{"formula": "InGaZnO₄ in the amorphous phase", "case": "O atom (bonded to 2 Ga and 2 Zn; to 2 Ga and 1 Zn without the defect; 3.63 Å from the defect) at interstitial H (charge -1; as a hydroxyl; nearest metals Zn at 2.3 Å, In at 2.4 Å, Zn at 2.4 Å, Zn at 2.5 Å and Zn at 2.8 Å)", "xc": "HSE06 on r²SCAN geometries", "remark": "such values missed their lab check; a learned potential made the glass; it may ionize in a larger cell; metals trap two of the electrons, and in HSE06 such forms are almost never as stable as charge +1; includes a lasting rearrangement of the glass", "quadrupole coupling C_Q of ¹⁷O [MHz]": 5.17}
{"formula": "decomposition of adsorbed SiClN(CH₃)₂ to adsorbed SiN(CH₃)₂ and adsorbed Cl on silicon-terminated TiSi(210) (indexed with b < c < a)", "xc": "optB88-vdW//rev-vdW-DF2", "remark": "the same calculation in rev-vdW-DF2 missed its lab check", "activation barrier from the adsorbed reactant [eV]": 0.08}
{"formula": "gaseous SeMe(SH)", "case": "name: methyl(sulfanyl)selenium", "xc": "ωB97M-V//ωB97X-D3(BJ)", "change in the cation's energy on relaxing from the neutral's geometry [eV]": -0.61}
{"formula": "the reaction cyclo[C(CH2CH3)(SiI)CHCHCHCH]* → cyclo[C(CH2CH3)(Si)CHCHCHCH]* + I* on Si-terminated NiSi2(111)", "xc": "RPBE//rev-vdW-DF2", "remark": "not checked against measurements", "reaction energy (each species adsorbed separately) [eV]": -0.08}